Calculated properties

* NOPF₆(201̄) surface [P1̄, #2]: r2SCAN+rVV10 surface energy σ 0.17 J m-2
* TaTi₂(103) surface [I4/mmm, #139]: LDA surface energy σ 2.01 J m-2
* Al₂Cu₂NdCa₃O₁₀(100) surface [P2₁, #4]: r2SCAN surface energy σ 1.39 J m-2
* Al₂Sr₅Sb₆(041) surface [Pbam, #55]: r2SCAN+rVV10 surface energy σ 0.67 J m-2
* SbOF(010) surface [P2₁/c, #14]: r2SCAN+rVV10 surface energy σ 0.34 J m-2
* Ru4AlSi3 [Im-3m], (310) surface: r2SCAN surface energy σ 2.46 J m-2
* BF₁₃SeOC₂(100) surface [P1, #1]: r2SCAN+D4 surface energy σ 0.07 J m-2
* β-Ga₂Se₃(133̄) surface: r2SCAN surface energy σ 0.46 J m-2
* KAgMo6S6 [P-6], (11-20) surface: r2SCAN surface energy σ 0.26 J m-2
* Bi₂Ir₃S₂(0001) surface [R3̄m, #166]: r2SCAN surface energy σ 0.36 J m-2
* W₄Al₃CoY₄O₂₄(310) surface [P1, #1], spin-restricted: r2SCAN+rVV10 surface energy σ 1.33 J m-2
* SF₇B(101̄0) surface [P3̄, #147]: r2SCAN+rVV10 surface energy σ 0.05 J m-2
* SbS₂(001) surface [C2/m, #12]: r2SCAN+rVV10 surface energy σ 0.21 J m-2
* ZnCdO₂(110) surface [Pna2₁, #33]: r2SCAN surface energy σ 1.03 J m-2
* GeSi₃C₄(001) surface [P4̄m2, #115]: r2SCAN (remark: may be polar) surface energy σ 2.53 J m-2
* Mg₂SeS(102) surface [I4̄2d, #122]: r2SCAN surface energy σ 0.60 J m-2